First-principles data

We ran r2SCAN ΔSCF on a pair made of a F-on-O substitution and interstitial F in monoclinic HfO2 (P21/c) (charge 0, on the O site with 3 Hf at 2.04 to 2.14 Å, atom: Hf with 6 O at 2.04 to 2.29 Å and 2 F at 2.27 to 2.47 Å, 2.3 Å from the defect) (remark: such values missed their lab check, which had only other elements; the frozen core may make Hf's shifts 10 to 20% too large) and found that its core-level Hf 4f binding-energy shift (relative to the perfect crystal) is 0.58 eV, its initial-state part of the Hf 4f shift (relative to the perfect crystal) is 0.59 eV and its final-state (screening) part of the Hf 4f shift (relative to the perfect crystal) is -0.01 eV. We ran DD-RSH-CAM on B on Ge's site in cristobalite-like GeSe2 (I-42d) (remark: this method missed its lab check) and found that its transition level above valence band (+1/-1) is 0.64 eV and its transition level below conduction band (+1/-1) is 2.24 eV. When the aqueous conversion of [Cu(C3H10N2)(H2O)3]²⁺ (square pyramidal, doublet, ligand bound by 2 amine N) to [Cu(C3H10N2)(H2O)4]²⁺ (octahedral, doublet, ligand bound by 2 amine N) (balanced by liquid water; ligand, in any protonation state: 1,3-diaminopropane) is calculated with ωB97M-V/SMD//B3LYP-D4 with no outer waters (remark: not checked against measurements; a structure keeps a stray imaginary mode), the standard Gibbs energy change at 25 °C is 0.1 kJ/mol. We ran RPBE + dilute-defect thermodynamics on a Ni antisite on the Si site in NiSi2 (Fm-3m) (remark: not checked against measurements; which defect holds an off-stoichiometry is unsure) and found that its effective (Arrhenius) formation energy at 300 °C (stoichiometric crystal) is 0.94 eV, its effective (Arrhenius) formation energy at 300 °C (0.2 at.% excess Ni) is 0.00 eV and its effective (Arrhenius) formation energy at 300 °C (0.2 at.% excess Si) is 1.99 eV. When the reaction CO* → C* + O* on Sc/Si-terminated ScSi(010) (axes c < a < b) is calculated with rev-vdW-DF2 (remark: this method missed its lab check; the program warned about an electronic state), the activation barrier from the adsorbed reactant is 0.64 eV and the energy of the transition state relative to the gas-phase reactant is -1.03 eV. When Br-doped SnO2 (P42/mnm, 3.12% of O sites substituted, 1.7×10²¹ cm⁻³) (periodic array of neutral dopants, at the undoped r2SCAN lattice, site symmetry m, no spin-orbit coupling) is calculated with TASK on r2SCAN geometries (remark: not checked against measurements; another form is close in energy, and other methods may prefer it), the shift of the valence band edge on doping (aligned at the host's cores) is -0.015 eV, the spectral weight kept by the valence band edge is 81 %, the share of the valence band edge on Br is 6.1 %, the shift of the conduction band edge on doping (aligned at the host's cores) is -0.077 eV, the spectral weight kept by the conduction band edge is 96 % and the share of the conduction band edge on Br is 1.9 %. We ran PBEsol at r2SCAN's lattice on interstitial N in alpha-Al2O3 (R-3c) (q = -1, point group C1) and found that its bond length N-O (at the defect) is 1.494 Å. We ran GGA-PBEsol on the open step edge parallel to [1-100] between (0001) terraces of Co (P63/mmc) (unreconstructed monolayer-high steps modeled by a (11-28) vicinal slab with 4.9 Å terraces, mean value for the two steps that alternate) (remark: such dipoles came out smaller than the few measured ones) and found that its step dipole moment per period (positive if it lowers the work function) is 0.359 D. We ran r2SCAN on r2SCAN+rVV10 geometries on one N2 molecule in non-crystalline SiCN hydrogenated to 21 at.% H (cell formula Si46N32C26H28) (most stable site in a single supercell, center 2.18 Å from the nearest unperturbed host atom, shortest guest–host distance d(N–H) = 2.21 Å) (remark: not checked against measurements; the glass is a bond-switching model; for the intact gas, which may also react with the glass) and found that its solution energy (from the free gas, negative if bound) is 0.48 eV. We ran ωB97M-V//r2SCAN+rVV10 on the reaction O-H* + MoO2(acac)2 → O-MoO(OH)(acac)2* (MoO2(acac)2 = bis(acetylacetonato)dioxomolybdenum) on amorphous Ta2O5 with 4.7 OH/nm² (simulation cell cross-section 1.27 nm²) (remark: r2SCAN+rVV10 missed its lab check on barriers; one patch of a glass that a learned potential made; the slab has a lower form) and found that its activation barrier (from the adsorbed state) is 1.27 eV and its transition-state energy (relative to the separated reactants) is -0.66 eV. When diffusion of Rh-site Cu via Rh vacancies in Rh (Fm-3m) (path: the lowest for long-range travel) is calculated with GGA-PBEsol (remark: a rival form or path lies close; this method missed its lab check), the migration volume (positive if pressure raises the barrier) is 1.9 Å³, the slope of the migration barrier with tensile biaxial strain in the (111) plane (minimum over orientations) is -66 meV/%, the slope of the migration barrier with tensile biaxial strain in the (111) plane (maximum over orientations) is -48 meV/%, the slope of the migration barrier with tensile strain under uniaxial stress along [100] (minimum over orientations) is -113 meV/% and the slope of the migration barrier with tensile strain under uniaxial stress along [100] (maximum over orientations) is 36 meV/%. When the reaction Mo(PhEt)2* → Mo(cyclo[C(CHCH3)CHCHCHCHCH])(PhEt)* + H* on Mo(110) precovered with 4.6 CN per nm² (1.75 nm² cell, PhEt: ethylbenzene) is calculated with optB88-vdW//rev-vdW-DF2 (remark: the same calculation in rev-vdW-DF2 missed its lab check on clean surfaces' barriers; any barrier to entering the layer is left out), the energy of the transition state relative to the gas-phase reactant is -1.11 eV. We ran r2SCAN meta-GGA on a pair made of interstitial O and interstitial O in diamond cubic Si (Fd-3m) (charge 0, Cs symmetry, local vibrational mode: the highest of 4, an asymmetric Si-O-Si stretch) and found that its harmonic wavenumber is 1076 cm-1, its harmonic wavenumber (64-site cell, one k-point) is 1048 cm-1 and its harmonic wavenumber (¹⁸O in place of ¹⁶O at both of the defect's O) is 1027 cm-1. When a C atom (in C8H24N4Ta; bonded to 3 H and N, and to W of the surface) of reacted Ta(NMe2)5 (split into C8H24N4Ta (on W) and C2H6N (on W)) on W(110) (clean surface) (surface coverage 0.88 nm⁻²) is calculated with PBEsol ΔSCF on r2SCAN+rVV10 geometries (remark: not checked against measurements; other products may be lower), the core-level C 1s binding-energy shift (relative to C bonded to 3 H and N in gaseous Ta(NMe2)5, after adding the adsorbate-free surface's work function) is -0.33 eV. When thermal ALD of Mo3Si on Si-terminated Mo3Si(110) from Mo(N(CH3)2)4, then Si2Cl6, then H2 (doses: 10 Pa for 2 s then 100 Pa for 10 s then 100 Pa for 10 s, with 5 s purges) is calculated with a mean-field microkinetic model on r2SCAN+rVV10//rev-vdW-DF2 (worse than guessing on published processes) (remark: this model missed its lab check; growth from the precursor alone may be false; the model has no sink for the precursor's carbon, so any that stays limits growth; saturation is unsure, as dense layers rebuild the surface; self-limited growth, off the film's composition, with solid MoC favoured; the precursor alone deposits more if its residues can form a compound), the net Mo growth per cycle (200 °C) is 24 atoms/nm² and the net Si growth per cycle (200 °C) is 2.3 atoms/nm². We ran HSE06 hybrid DFT on a missing Ti atom in anatase TiO2 (charge -1, spin 1/2, about Cs symmetry, nucleus: O with 2 Ti at 1.79 to 1.82 Å, 2.62 Å from the atom with the most spin, mean of 2 alike) (remark: this charge is never the stable one; the state is in doubt) and found that its net p spin on the atom (in its PAW sphere) is 0.006 electrons. When the electron-induced cleavage of a free ZrCl4(OH2) molecule into neutral ZrCl4, the H2O⁺ fragment ion and 2 outgoing electrons is calculated with ωB97M-V//ωB97X-D3(BJ) (remark: not checked against measurements), the thermochemical threshold energy at 0 K is 13.12 eV. When the reaction Si-F + H2O → Si-OH + HF of one molecule with one Si-F bond in Si36F8O68 model of FSG (SiOF) containing 7 atom % F (lowest among the bonds of this kind examined) is calculated with PBE0-D3(BJ) on r2SCAN+rVV10 geometries (remark: the same calculation in r2SCAN+rVV10 missed its lab check on reaction energies; the glass is a bond-switching model), the reaction energy (from the free gas and the empty glass, with the by-product removed to the gas, negative if favourable) is 0.22 eV. When dissociative electron capture by gaseous GeBr2I to give GeBr2⁻ and atomic iodine is calculated with B2GP-PLYP-D3(BJ)//ωB97X-D3(BJ) (remark: not checked against measurements), the thermochemical threshold energy at 0 K is -0.66 eV. We ran r2SCAN meta-GGA on an In atom (with a share of the trapped electrons; neighbours O at 2.16, 2.18, 2.19 and 2.38 Å; nearest metal In at 2.86 Å; 2.07 Å from the defect) at an O vacancy holding one H (charge -1; as H on metal; the missing O was bonded to 1 In, 1 Ga and 2 Zn; nearest metals In at 1.7 Å, In at 2.1 Å, Zn at 2.2 Å, Ga at 2.7 Å and Zn at 3.2 Å) in amorphous InGaZnO_x (In/Ga/Zn molar ratio 1/1/2) (remark: not checked against measurements; a learned potential made the glass; metals trap two of the electrons, and in HSE06 such forms are almost never as stable as charge +1; includes a lasting rearrangement of the glass; without the cell's charged background, about 0.2 eV higher per unit of positive charge; with the core hole its sign may differ) and found that its initial-state In 1s binding-energy shift (relative to its element's mean in the defect-free film) is 0.17 eV and its initial-state In 1s binding-energy shift (relative to the same atom without the defect) is 0.25 eV. We ran transition-state theory with Eckart tunneling on PBE0-D3(BJ)//ωB97X-D3(BJ) on Ta(CH3)3Cl2 + AlH3 → TaH(CH3)2Cl2 + AlH2(CH3) (gas-phase ligand exchange) (remark: not checked against measurements; one step's saddle wasn't found in DFT; overstated, as the saddle lies below the reactants) and found that its log10 of the rate constant in cm³ molecule⁻¹ s⁻¹ (100 °C, high-pressure limit) is -9.4, its log10 of the rate constant in cm³ molecule⁻¹ s⁻¹ (200 °C, high-pressure limit) is -9.4, its log10 of the rate constant in cm³ molecule⁻¹ s⁻¹ (300 °C, high-pressure limit) is -9.7 and its log10 of the rate constant in cm³ molecule⁻¹ s⁻¹ (400 °C, high-pressure limit) is -10.1. We ran HSE06 on r2SCAN+rVV10 geometries on the 180° domain wall on (10-10) in wurtzite Al0.574Zn0.213Ti0.213N (the zigzag inversion boundary IDB*, one random arrangement of 216 sites) (remark: not checked against measurements) and found that its wall energy is 199 mJ/m². When the gas-phase SiH3N(CH3)2 + SiH2Cl2 silylation product complex before separation into SiH3SiHCl2 and HN(CH3)2 (S = 0) is calculated with ωB97X-D3(BJ), the Si-N distance (bond that the reaction breaks) is 3.28 Å, the Si-N Mayer bond order (bond that the reaction breaks) is 0.00, the H-Si distance (bond that the reaction breaks) is 2.59 Å, the H-Si Mayer bond order (bond that the reaction breaks) is 0.00, the Si-Si distance (bond that the reaction forms) is 2.32 Å and the Si-Si Mayer bond order (bond that the reaction forms) is 0.93. When Al(CH2CHCH2)Cl2(ads) on RhAl(110) with Al/Rh termination is calculated with detailed balance with unit sticking on r2SCAN+rVV10//rev-vdW-DF2 (remark: the same calculation in rev-vdW-DF2 missed its lab check on binding energies), the log10 of the desorption rate constant in s⁻¹ (200 °C) is -10.9, the log10 of the desorption rate constant in s⁻¹ (300 °C) is -5.7 and the log10 of the desorption rate constant in s⁻¹ (400 °C) is -2.1.